* Si(100)-(2×1) with two H per dimer, one on each dimer atom, reaction aniline → NHPh* + H* (by N-H scission, opening one of the surface's Si-Si bonds), 1.18 nm² of surface per supercell: HSE06-D3(BJ)//r2SCAN+rVV10 (remark: r2SCAN+rVV10 missed its lab check on barriers; the saddle covers only part of the step) activation barrier from the adsorbed state 1.02 eV, saddle-point energy relative to the isolated reactants 0.54 eV
* low-density a-InGaZnO4 (ρ = 5.53 g/cm³), O atom (bonded to 1 In and 2 Ga at 1.85 to 2.13 Å), defect-free, melt-quenched sample 5: LAK on r2SCAN geometries (remark: such values missed their lab check; a learned potential made the glass) ¹⁷O quadrupolar coupling constant C_Q 3.29 MHz
* gas-phase reaction HfCl3(NCO) → HfCl3 + NCO: a collision-limit estimate on ωB97M(2)//PBE0-D3(BJ) (remark: not checked against measurements) log10 of an upper bound on the high-pressure rate constant in s⁻¹ at 200 °C -39.1, log10 of an upper bound on the high-pressure rate constant in s⁻¹ at 300 °C -29.1, log10 of an upper bound on the high-pressure rate constant in s⁻¹ at 400 °C -22.0
* gas-phase ion-pair formation e⁻ + ZrCpBr2 → ZrCpBr⁺ + Br⁻ + e⁻: r2SCAN-D4//ωB97X-D3(BJ) (remark: not checked against measurements) thermochemical threshold at 0 K 7.57 eV
* breakdown of CCC already adsorbed on iridium (111) into C2* and adsorbed C: optB88-vdW//rev-vdW-DF2 (remark: not checked against measurements) energy change of the surface reaction, each species adsorbed on its own -0.38 eV
* bixbyite In2O3, vacancy on the In sublattice, charge +1, spin 1, on the In site with 6 O at a mean 2.19 Å, about C1 symmetry, nucleus: In with 6 O at 2.11 to 2.23 Å, 2.18 Å from the atom with the most spin: HSE06 (remark: a lower, rearranged state exists; the state is in doubt) indium-115 quadrupole coupling constant eQV_zz/h 170 MHz, η 0.30, N↑ − N↓ in the atom's Voronoi cell -0.006 electrons, site-projected net spin of s character (PAW sphere) -0.004 electrons, integrated p spin density inside the atomic PAW sphere -0.006 electrons, N_d↑ − N_d↓ in the atom's PAW sphere -0.001 electrons
* InAl7N8 in Cm, Fe dopant on an In site, chemically ordered alloy: HSE06 (remark: this method missed its lab check on levels) PL band width W(300 K) for hole capture by the -1 state 0.59 eV
* the reactant complex of the gas-phase ligand exchange Si(CH3)3(N(CH3)2) + SiH2Cl2 → SiCl(CH3)3 + SiH2ClN(CH3)2, singlet: PBE0-D3(BJ)//ωB97X-D3(BJ) (remark: not checked against measurements) relative enthalpy at 298 K (vs. separated reactants) -21.6 kJ/mol
* amorphous indium gallium zinc oxide with an atomic ratio of In:Ga:Zn = 2:1:3, O atom (bonded to 2 In and 1 Zn; to 3 In and 1 Zn without the defect; 3.82 Å from the defect) at interstitial H (charge +1; as a hydroxyl; nearest metals Zn at 2.5 Å, In at 2.7 Å, In at 2.7 Å, In at 2.7 Å and Zn at 2.9 Å): r2SCAN (remark: such values missed their lab check; a learned potential made the glass; includes a lasting rearrangement of the glass) ¹⁷O quadrupolar coupling constant C_Q -5.05 MHz, quadrupole asymmetry parameter η 0.80
* (000-1) surface of 4H-SiC with H adsorbed on the remaining sites, reaction SiH3* + H* → SiH2* + H2(g) (elimination from an adsorbed fragment; the group's H leaves with the other site's H) at two neighbouring top atoms (C-SiH3 and C-H), simulation box cross-sectional area: 0.98 nm2: HSE06-D3(BJ)//r2SCAN+rVV10 with a CCSD(T) cluster correction (remark: not checked against measurements) activation energy 4.01 eV, E(TS) − E(adsorbed products) 2.01 eV
* clean α-Al2O3(0001) surface, C atom (in C4H10AlO; bonded to H, O and 2 C) of reacted AlMe2(OiPr) (split into C4H10AlO (on Al and O) and CH3 (on Al)), areal coverage of 0.73 per square nanometer: PBEsol ΔSCF on r2SCAN+rVV10 geometries (remark: its lab check passed, but had no case like this; other products may be lower) binding energy E_b of the carbon 1s level with respect to the vacuum level of the surface without adsorbates (calibrated to one measured line) 292.10 eV
* the aqueous conversion of [Cu(C4H4O4)(H2O)5] (octahedral, doublet, ligand bound by 1 carboxyl O) to [Cu(C4H4O4)(H2O)3] (square pyramidal, doublet, ligand bound by 2 carboxyl O), balanced by liquid water; ligand, in any protonation state: succinate: PBE0-D3(BJ)/SMD//B3LYP-D4 with no outer waters (remark: not checked against measurements) ΔG°(25 °C) 1.3 kJ/mol